Computed values

| compound | symmetry | system | method | remark | result |
|---|---|---|---|---|---|
| AgCu3As4S4 | Pm | biaxial ε∥ = -3%, (001) plane | GGA-PBEsol | - | a-axis lattice constant 5.329 angstrom; b-axis length 3.680 angstrom; unit-cell edge length c 11.75 angstrom; calculated density 5.236 g/cm^3; average distance from each atom to its closest neighbor 2.266 angstrom; shortest Cu–neighbor distance in the first coordination shell 2.230 angstrom |
| AlVGe2 | R3m | at 5 GPa | GGA-PBEsol | - | ΔV/V0 -5.646 % |
| BaPbHf2O6 | P4/mmm | - | GGA-PBE | - | calculated E_gap 3.42 eV |
| EuPdCdIn | F-43m | - | GGA-PBEsol | - | calculated E_gap 0.00 eV |
| Nb3CrN4 | Imm2 | at 3 GPa | GGA-PBEsol | - | electronic DOS g(EF) 0.367 states/eV per atom |
| Ta3SeS5 | - | nanosheet | GGA-PBE | - | N(E) within ~0.2 eV of EF 0.527 states/eV per atom |
| W2MoC3Si3 | I4mm | - | PET-MAD-S 1.6 (machine-learned potential) | - | volume per atom 11.4 Å³ per atom |
| C3Sn | R3m | - | GGA-PBE | - | volume per atom 11.1 Å³ per atom |
| SnMoTe4 | P21/m | at 1 GPa | PBE+D3(BJ) | - | longest Sn–X distance (X = first-shell neighbor) 2.984 angstrom; ΔV/V0 -2.137 % |
| HfSnSi2O8 | I-4m2 | - | GGA-PBE | - | a-axis lattice constant 6.608 angstrom; unit-cell edge length c 6.055 angstrom; calculated density 6.046 g/cm^3; average distance from each atom to its closest neighbor 1.724 angstrom; shortest Sn–neighbor distance in the first coordination shell 2.133 angstrom; longest Sn–X distance (X = first-shell neighbor) 2.295 angstrom |
| ReMn5Pt2 | P4/mmm | - | SevenNet-l3i5 (machine-learned potential) | doubtful: it relaxed to a cell whose proportions differ from the given one's by over 8% | minimum optical phonon frequency ω_min at the Γ point (imaginary modes negative) -112.9 1/cm |
| BaSrZrNbO6 | F-43m | - | GGA-PBEsol | - | a-axis lattice constant 8.195 angstrom; calculated density 6.097 g/cm^3; average distance from each atom to its closest neighbor 2.196 angstrom |